crystal, symmetry, method, remark, direct-transition absorption onset at α = 1 × 10⁴ cm⁻¹ [eV], computed absorption threshold measured from the band-gap energy [eV], direct-transition absorption onset at α = 10 × 10⁴ cm⁻¹ [eV], direct-transition absorption coefficient α(589 nm) [per μm], ideal PCE at 0.5 μm absorber thickness (direct transitions only) [%]
Bi2O2BrCl, "P4mm, #99", r2SCAN shifted to the HSE06 gap+SOC, -, 3.48, 0.58, 3.83, 0.00, 1.3
KCa2NpBr8, "P2/m, #10", r2SCAN+rVV10 shifted to the HSE06 gap, -, 4.96, 1.14, 5.17, 0.00, 0.0
Na4SnO4, P-1, r2SCAN shifted to the HSE06 gap, -, 3.80, 0.03, 4.22, 0.00, 0.3
AgBi3O4Cl2, Amm2, r2SCAN shifted to the HSE06 gap, -, 3.61, 0.50, 4.73, 0.00, 0.9
C7H12Cl3CuNO, P-1, r2SCAN+rVV10 shifted to the HSE06 gap, -, 3.44, 0.07, 3.45, 0.00, 1.3
TlSrGaF6, "P312, #149", r2SCAN shifted to the HSE06 gap, -, 6.36, 0.17, 6.47, 0.00, 0.0
CaAgF4, "I4/mcm, #140", r2SCAN shifted to the HSE06 gap, -, 3.22, 0.02, 3.22, 0.00, 1.0
C6H8AgBrN2, "P21/c, #14", r2SCAN+rVV10 shifted to the HSE06 gap, -, 3.85, 0.11, 4.46, 0.00, 0.2
Cs6HgCl8, "R-3, #148", r2SCAN+rVV10 shifted to the HSE06 gap, -, 4.58, 0.19, 4.67, 0.00, 0.0
CoU2F10·8H2O, "P21/c, #14", r2SCAN+U+rVV10 shifted to the HSE06 gap, -, 3.53, 0.01, 7.65, 0.00, 0.7
Tl2SeO3, "C2/m, #12", r2SCAN+rVV10 shifted to the HSE06 gap, -, 3.62, 0.55, 3.82, 0.00, 0.7
C12H12Br4CuN2, "P-1, #2", r2SCAN+rVV10 shifted to the HSE06 gap, -, 3.21, 0.39, 3.96, 0.00, 1.9
Sr3H5Br, "Cmcm, #63", r2SCAN shifted to the HSE06 gap, -, 4.11, 0.74, 4.32, 0.00, 0.1
CsPm(SO4)2, "P-3, #147", r2SCAN shifted to the HSE06 gap, 4f levels left out, 7.29, 0.01, 7.40, 0.00, 0.0
CeIn2WO8, "Cmmm, #65", r2SCAN shifted to the HSE06 gap, -, 4.12, 0.44, 4.93, 0.00, 0.0
MnF3·3H2O, "P21/c, #14", r2SCAN+U+rVV10 shifted to the HSE06 gap, -, 3.42, 0.00, 6.83, 0.00, 0.8
AgMo2O2(PO4)(P2O7), "P21/c, #14", r2SCAN+U shifted to the HSE06 gap, -, 3.16, 0.32, 4.08, 0.00, 2.9
Na2Yb(CO3)2F, "C2/c, #15", r2SCAN shifted to the HSE06 gap, -, 4.15, 0.00, 4.15, 0.00, 0.0
Na3GaCr2O6, "C2/m, #12", r2SCAN+U shifted to the HSE06 gap, -, 5.35, 0.08, 5.51, 0.00, 0.0
PrCrTeO6, "P-31c, #163", r2SCAN+U shifted to the HSE06 gap, 4f levels left out, 4.74, 0.30, 6.22, 0.00, 0.0
Ba2Mn2AlF11, "P32, #145", r2SCAN+U shifted to the HSE06 gap, -, 6.24, 0.93, 8.87, 0.00, 0.0
RbLuZnSe3, "Cmcm, #63", r2SCAN+rVV10 shifted to the HSE06 gap, -, 3.26, 0.17, 3.84, 0.00, 2.3
Gd2W4O15, P-1, r2SCAN shifted to the HSE06 gap, -, 5.26, 0.09, 5.62, 0.00, 0.0
C4H6MnO6, P212121, r2SCAN+U+rVV10 shifted to the HSE06 gap, -, 5.37, 0.04, 6.82, 0.00, 0.0